First-principles data

## monoclinic ScSbSe3 (space group P2_1/m)
DD-RSH-CAM results
calculated band gap: 1.19 eV

## trigonal Mo3TiC2Sn2 (space group P3m1)
DFT-r2SCAN results
formation energy: -0.23 eV per atom

## rhombohedral In4NP3 (space group R3m), +1% equibiaxial strain in (0001)
DFT-PBEsol results
lowest optical phonon at the zone centre (negative if imaginary): 40.75 cm⁻¹

## WO3 (space group Pbcm)
DFT-PBEsol results
remark: without LO-TO splitting
highest zone-center phonon: 1038 cm⁻¹